Calculated properties

Q: What does r²SCAN+D3(BJ) give for C₁₀H₈Br₂F₂Sb₂Pt in P1̄ (+2% biaxial strain in the (100) plane)?
A: The energy relative to the unstrained cell is 0.841 meV/atom and the mean in-plane stress, positive in tension is 0.444 GPa.

Q: What does PET-OMat-S+D3(BJ) (machine-learned potential) give for C₈H₈BrNO₂ in P2₁ (+4.5% shear strain between [100] and [010])?
A: The energy relative to the unstrained cell is 0.320 meV/atom and the shear stress is 0.287 GPa.

Q: What does EAM (force field) give for Co₅Pd₂Ni₅ in C2/m (-3% biaxial strain in the (010) plane, other dimensions held)?
A: The energy relative to the unstrained cell is 26.62 meV/atom and the mean in-plane stress, positive in tension is -13.19 GPa.

Q: What does r²SCAN+D3(BJ) give for InGaAl₄Se₆ in Cm (+3.38% shear strain between [010] and [001])?
A: The energy relative to the unstrained cell is 0.716 meV/atom and the shear stress is 0.270 GPa.

Task: estimate the MACE-MPA-0 (machine-learned potential) result for Nb₂Co₇ in C2/m (+1.6% biaxial strain in the (100) plane, other dimensions held).
Answer: energy relative to the unstrained cell 9.448 meV/atom and mean in-plane stress, positive in tension 7.384 GPa

Q: What does MACE-MPA-0 (machine-learned potential) give for CsPbInCl₆ in P312 (-0.75% biaxial strain in the (0001) plane)?
A: The energy relative to the unstrained cell is 0.373 meV/atom and the mean in-plane stress, positive in tension is -0.199 GPa.

Task: estimate the vdW-DF result for AlBiS in Cmc2₁ (-3% biaxial strain in the (001) plane, other dimensions held) (remark: doubtful).
Answer: energy relative to the unstrained cell 14.79 meV/atom

Task: estimate the PET-OMat-S (machine-learned potential) result for TiP-type HfAs (+3% biaxial strain in the (0001) plane).
Answer: energy relative to the unstrained cell 17.00 meV/atom and mean in-plane stress, positive in tension 4.478 GPa